RPBE on rescaled r²SCAN geometries predicts that O at a vacancy trap on the Si sublattice of MoSi₂ (molybdenum disilicide) (I4/mmm, #139) (remark: not checked against measurements) has a log10 of the vacancies per host atom needed to trap half of the O (100 °C) of -27.5, a log10 of the vacancies per host atom needed to trap half of the O (400 °C) of -15.6 and a log10 of the vacancies per host atom needed to trap half of the O (800 °C) of -10.1.
r²SCAN+rVV10 on rescaled r²SCAN geometries gives O at a vacancy trap on the B sublattice of TaB₂ (tantalum diboride) (P6/mmm, #191) (remark: not checked against measurements; the real crystal is probably full of vacancies, unlike this ideal one) a log10 of the vacancies per host atom needed to trap half of the O (100 °C) of -8.6, a log10 of the vacancies per host atom needed to trap half of the O (400 °C) of -5.1 and a log10 of the vacancies per host atom needed to trap half of the O (800 °C) of -3.5.